First-principles data

Calculations on Co_Ni in C1 Ca2 Ge1 Ni6 (space group R-3m) (1 in 24) with HSE yield a density of states within about 0.4 eV of the Fermi energy of 0.317 states/eV per atom.
Calculations on the (010) facet of Mo3 Nb1 Ti2 (space group Amm2) (4.4 Å film) with HISS yield a theoretical band-gap energy of 0.00 eV.
Calculations on Ca7 O12 Ru2 Zn1 (space group R32) with r²SCAN yield a magnetic moment per atom of 0.18 μB per atom.
Calculations on the (110) surface of Cs2RbGaF6 (space group Fm-3m) (12.9 Å film) with rev-vdW-DF2 yield an E_vac − E_CBM of 2.09 eV.
Calculations on H5 Rh1 Sr2 (space group I4mm) with PBEsol+DMFT yield a maximum long-time d-shell magnetic moment in the paramagnetic phase of 0.033 μ_B and a largest equal-time local magnetic moment of any d shell of 1.015 μ_B.
Calculations on Al7 Co5 Pt2 (space group P2/m) with HSE (remark: doubtful: it includes the strain energy of another functional's geometry) yield a formation energy of -0.74 eV atom⁻¹.
Calculations on Al2 As6 Ga3 In1 (space group P1) with HSE yield a theoretical largest energy gap near the Fermi level of 1.633 eV and a theoretical ε(lowest unoccupied) − ε(highest occupied) of 1.633 eV.
With HSE, we obtain for Cl substituting for Se (site 1 of 3) in Cd3Hg2Se5 (space group Imm2) (4% Cl) a theoretical largest energy gap near the Fermi level of 0.758 eV and a theoretical ε(lowest unoccupied) − ε(highest occupied) of 0.000 eV.